DFT results

zinc-blende cadmium sulphide (F-43m, #216), Y<sub>Cd</sub> defect | DD-RSH-CAM + a hydrogenic model with r²SCAN's band mass (remark: this method missed its lab check) | charge-state transition level (+/0) referenced to the VBM 2.65 eV | charge-state transition level (+/0) under the CBM 0.03 eV